Calculated properties

tetragonal barium metatitanate, Pt substitutional on Ba, under the most favourable growth conditions for the dopant, Δμ_Pt = 0 eV and Δμ_Ba = -5.78 eV relative to the elemental phases / r2SCAN with HSE06 band edges (remark: the perfect host is probably unstable at 0 K; not checked against measurements) / formation energy (charge +5, Fermi level at VBM) -3.12 eV / formation energy (charge +4, Fermi level at VBM) -2.15 eV / formation energy (charge +2, Fermi level at VBM) -0.25 eV / formation energy (charge +1, Fermi level at VBM) 0.61 eV / formation energy (charge 0, Fermi level at VBM) 2.01 eV / formation energy with the Fermi level at midgap 2.01 eV
orthorhombic diantimony triselenide in #62, Pd interstitial, at the chemical-potential limit giving the lowest formation energy, Δμ(Pd) = -0.7 eV (elemental reference) / r2SCAN+rVV10 with HSE06 band edges (remark: a lower state may be missing; not checked against measurements) / formation energy (charge +4, Fermi level at VBM) -0.63 eV / formation energy (charge +3, Fermi level at VBM) -0.32 eV / formation energy (charge +2, Fermi level at VBM) -0.05 eV / formation energy (charge +1, Fermi level at VBM) 0.73 eV / formation energy (charge 0, Fermi level at VBM) 1.11 eV / formation energy (charge -1, Fermi level at VBM) 2.26 eV
YAG (yttrium aluminium garnet) in #230, Fe substitutional on Al, Wyckoff position 24d, 4-fold coordinated by O, mean distance 1.77 Å, chemical potentials at the lowest formation energy: Δμ(Fe) = 0 eV, Δμ(Al) = -4.1 eV (referenced to the elements) / r2SCAN with HSE06 band edges (remark: not checked against measurements) / formation energy (charge +3, Fermi level at VBM) -2.56 eV / formation energy (charge +2, Fermi level at VBM) -2.23 eV / formation energy (charge +1, Fermi level at VBM) -1.30 eV / formation energy (charge 0, Fermi level at VBM) 0.22 eV / formation energy (charge -1, Fermi level at VBM) 4.68 eV / formation energy (charge -2, Fermi level at VBM) 10.65 eV
PbZrO3 in Pbam, Hf on Pb's site, on the 4g site with 4 O neighbours at a mean 2.50 Å, in the growth that favours it most, with chemical potentials relative to the elements of -6.42 eV for Hf and 0 eV for Pb / r2SCAN with HSE06 band edges (remark: not converged with the cell's size; not checked against measurements) / formation energy (charge -1, Fermi level at VBM) 7.52 eV
luzonite Ga₃AlAs₄, Ca substitutional on Ga, alloy with ordered site occupancies, growth conditions best suited to forming the defect, μ_Ca − μ_Ca(elemental) = -2.56 eV, μ_Ga − μ_Ga(elemental) = -0.87 eV / r2SCAN with HSE06 band edges (remark: not checked against measurements) / formation energy (charge 0, Fermi level at VBM) 2.46 eV / formation energy (charge -1, Fermi level at VBM) 2.69 eV / formation energy with the Fermi level at midgap 1.85 eV
Al2 As1 Sb1 in #115, P substitutional on Al, alloy with ordered site occupancies, growth conditions best suited to forming the defect, μ_P − μ_P(elemental) = -0.98 eV, μ_Al − μ_Al(elemental) = -0.48 eV / r2SCAN+rVV10 with HSE06 band edges (remark: not checked against measurements) / formation energy (charge +2, Fermi level at VBM) 1.84 eV / formation energy (charge +1, Fermi level at VBM) 2.15 eV / formation energy (charge 0, Fermi level at VBM) 2.86 eV / formation energy (charge -2, Fermi level at VBM) 6.37 eV / formation energy with the Fermi level at midgap 2.82 eV
Al3 In1 P4 in #215, Sr substitutional on In, alloy with ordered site occupancies, growth conditions best suited to forming the defect, μ_Sr − μ_Sr(elemental) = -2.39 eV, μ_In − μ_In(elemental) = -0.52 eV / r2SCAN with HSE06 band edges + a polaron self-interaction correction (remark: not checked against measurements) / formation energy (charge 0, Fermi level at VBM) 3.20 eV
rutile magnesium difluoride in #136, Ag interstitial, at the chemical-potential limit giving the lowest formation energy, Δμ(Ag) = 0 eV (elemental reference) / r2SCAN with HSE06 band edges (remark: a lower state may be missing; an unsure finite-size correction; not checked against measurements) / formation energy (charge +3, Fermi level at VBM) -2.89 eV